Computed values

MgMnFeOsO<sub>6</sub> (R3) by r2SCAN meta-GGA → r2SCAN saturation magnetization μ_0M_s 0.33 T
thallium manganese chloride (P4/mbm) by r2SCAN meta-GGA → r2SCAN saturation magnetization μ_0M_s 0.00 T
TlFeF4 (P4/mmm) by r2SCAN meta-GGA → r2SCAN saturation magnetization μ_0M_s 0.00 T
elpasolite Rb<sub>2</sub>NaCrF<sub>6</sub> by r2SCAN meta-GGA → r2SCAN saturation magnetization μ_0M_s 0.24 T
MnReI<sub>2</sub>Cl<sub>4</sub> (C2) by r2SCAN meta-GGA → r2SCAN saturation magnetization μ_0M_s 0.00 T
K2ZnMnF6 (P4/mmm) by r2SCAN meta-GGA → r2SCAN saturation magnetization μ_0M_s 0.00 T
MnP-type iron arsenide (Pnma) by r2SCAN meta-GGA → r2SCAN saturation magnetization μ_0M_s 0.00 T
VReCl<sub>6</sub> (P312) by r2SCAN meta-GGA → r2SCAN saturation magnetization μ_0M_s 0.00 T
Rb<sub>2</sub>FeBr<sub>5</sub> (P4/mmm) by r2SCAN meta-GGA → r2SCAN saturation magnetization μ_0M_s 0.00 T